{"formula": "amorphous multicomponent oxide with In, Ga and Zn cations in a mole ratio of 1:4:1", "case": "O atom (bonded to 1 In, 1 Ga and 1 Zn; 3.35 Å from the defect) at interstitial H (charge -1; as a hydroxyl; nearest metals Ga at 2.4 Å, Ga at 2.4 Å, Ga at 2.5 Å, In at 2.6 Å and Ga at 2.8 Å)", "xc": "r2SCAN", "remark": "such values missed their lab check; a learned potential made the glass; metals trap two of the electrons, and in HSE06 such forms are almost never as stable as charge +1; includes a lasting rearrangement of the glass", "quadrupole coupling C_Q of ¹⁷O [MHz]": 3.28, "field-gradient asymmetry η": 0.73}
{"formula": "a-In-Zn-O (cation ratio In:Zn = 1:2)", "case": "O atom (bonded to 1 In and 3 Zn at 1.99 to 2.30 Å), quenched structure 6, no defects", "xc": "r2SCAN", "remark": "such values missed their lab check; a learned potential made the glass", "quadrupole coupling C_Q of ¹⁷O [MHz]": -2.15, "field-gradient asymmetry η": 0.18}
{"formula": "amorphous Ga-Zn oxide (Ga:Zn = 1:1)", "case": "O atom (bonded to 1 Ga and 3 Zn at 1.82 to 2.11 Å), defect-free, quenched sample 5", "xc": "HSE06 on r2SCAN geometries", "remark": "such values missed their lab check; a learned potential made the glass", "quadrupole coupling C_Q of ¹⁷O [MHz]": -2.66}
{"formula": "a-In-Ga-O (cation ratio In:Ga = 1:5)", "case": "O atom (bonded to 2 In and 1 Ga; 3.19 Å from the defect) at interstitial H (charge -1; as H on metal; nearest metals Ga at 1.6 Å, Ga at 2.1 Å, In at 2.9 Å, Ga at 3.0 Å and Ga at 3.0 Å)", "xc": "LAK on r2SCAN geometries", "remark": "such values missed their lab check; a learned potential made the glass; usually not the lowest form at this charge", "quadrupole coupling C_Q of ¹⁷O [MHz]": 4.45}
{"formula": "amorphous multicomponent oxide with In, Ga and Zn cations in a mole ratio of 10:1:1", "case": "O atom (bonded to 3 In and 1 Zn; 3.24 Å from the defect) at interstitial H (charge -1; as H on metal; nearest metals In at 1.9 Å, In at 2.2 Å, Ga at 2.9 Å, Zn at 2.9 Å and In at 3.1 Å)", "xc": "r2SCAN", "remark": "such values missed their lab check; a learned potential made the glass; usually not the lowest form at this charge", "quadrupole coupling C_Q of ¹⁷O [MHz]": -1.75, "field-gradient asymmetry η": 0.59}
{"formula": "amorphous multicomponent oxide with In, Ga and Zn cations in a mole ratio of 5:1:3", "case": "O atom (bonded to 4 In at 2.07 to 2.47 Å), quenched structure 6, no defects", "xc": "HSE06 on r2SCAN geometries", "remark": "such values missed their lab check; a learned potential made the glass", "quadrupole coupling C_Q of ¹⁷O [MHz]": -3.75}
{"formula": "a-In-Ga-O (cation ratio In:Ga = 1:1)", "case": "O atom (bonded to 2 In and 1 Ga; 3.86 Å from the defect) at an O vacancy (charge +2; the missing O was bonded to 1 In and 3 Ga; nearest metals Ga at 2.2 Å, Ga at 2.3 Å, Ga at 2.3 Å, In at 2.7 Å and Ga at 3.0 Å)", "xc": "HSE06 on r2SCAN geometries", "remark": "such values missed their lab check; a learned potential made the glass", "quadrupole coupling C_Q of ¹⁷O [MHz]": 5.00}
{"formula": "a-In-Zn-O (cation ratio In:Zn = 1:1)", "case": "O atom (bonded to 2 In and 2 Zn; 2.99 Å from the defect) at an O vacancy holding one H (charge -1; as H on metal; the missing O was bonded to 1 In and 3 Zn; nearest metals Zn at 2.2 Å, Zn at 2.2 Å, Zn at 2.2 Å, In at 2.3 Å and Zn at 2.7 Å)", "xc": "r2SCAN", "remark": "such values missed their lab check; a learned potential made the glass; it may ionize in a larger cell; metals trap two of the electrons, and in HSE06 such forms are almost never as stable as charge +1", "quadrupole coupling C_Q of ¹⁷O [MHz]": 0.87, "field-gradient asymmetry η": 0.78}
{"formula": "amorphous multicomponent oxide with In, Ga and Zn cations in a mole ratio of 1:1:4", "case": "O atom (bonded to 1 Ga and 3 Zn at 1.86 to 2.10 Å), quenched structure 5, no defects", "xc": "r2SCAN", "remark": "such values missed their lab check; a learned potential made the glass", "quadrupole coupling C_Q of ¹⁷O [MHz]": 4.21, "field-gradient asymmetry η": 0.40}
{"formula": "amorphous multicomponent oxide with In, Ga and Zn cations in a mole ratio of 1:1:2", "case": "O atom (bonded to 2 In and 1 Ga; 3.13 Å from the defect) at an O vacancy with one H 2.4 Å away (charge -1; as H on metal; the missing O was bonded to 1 In, 1 Ga and 2 Zn; the metals nearest to the vacant site are Zn at 1.5 Å, Zn at 1.6 Å, In at 2.0 Å, Ga at 3.0 Å and Ga at 3.6 Å)", "xc": "LAK on r2SCAN geometries", "remark": "such values missed their lab check; a learned potential made the glass; it may ionize in a larger cell; metals trap two of the electrons, and in HSE06 such forms are almost never as stable as charge +1; includes a lasting rearrangement of the glass", "quadrupole coupling C_Q of ¹⁷O [MHz]": 4.48}
{"formula": "amorphous In-Ga-Zn oxide (In:Ga:Zn = 1:3:6)", "case": "O atom (bonded to 1 In, 1 Ga and 1 Zn at 1.83 to 2.10 Å), defect-free, quenched sample 7", "xc": "HSE06 on r2SCAN geometries", "remark": "such values missed their lab check; a learned potential made the glass; the sign means little, as η is near 1", "quadrupole coupling C_Q of ¹⁷O [MHz]": 4.26}
{"formula": "amorphous In-Ga oxide (In:Ga = 1:2)", "case": "O atom (bonded to 2 In and 2 Ga; 2.89 Å from the defect) at an O vacancy (charge +2; the missing O was bonded to 1 In and 3 Ga; nearest metals Ga at 1.8 Å, Ga at 2.3 Å, In at 2.8 Å, Ga at 3.2 Å and Ga at 3.5 Å)", "xc": "r2SCAN", "remark": "such values missed their lab check; a learned potential made the glass", "quadrupole coupling C_Q of ¹⁷O [MHz]": 3.19, "field-gradient asymmetry η": 0.11}